a C dangling bond (backed by three C, a C on a Si site of the top layer) near the interface of SiO2 on the polar faces of 4H-SiC (model 4), 0.9 Å into the 4H-SiC from interface 1, the Si face, (0001), of 4H-SiC against SiO2, total charge 0, reaction: C-H → bare C + H in a nearby bond / r²SCAN (remark: one path at one site in one model; the same calculation in HSE06 missed its lab check) / activation barrier in the forward direction: 4.57 eV